{"compound": "amorphous InGaZnO4 (cooled at 3 K/ps)", "system": "O atom (bonded to 2 In, 1 Ga and 2 Zn; to 2 In, 1 Ga and 1 Zn without the defect; 2.43 Å from the defect) at an O vacancy (charge +2; the missing O was bonded to 1 In, 1 Ga and 2 Zn; nearest metals Zn at 2.1 Å, Zn at 2.2 Å, Ga at 2.2 Å, In at 2.3 Å and Ga at 2.9 Å)", "method": "DFT-r2SCAN", "remark": "such values missed their lab check; a learned potential made the glass", "electric quadrupole coupling constant C_Q of the O-17 nucleus [MHz]": -1.95, "quadrupolar asymmetry parameter η_Q": 0.49}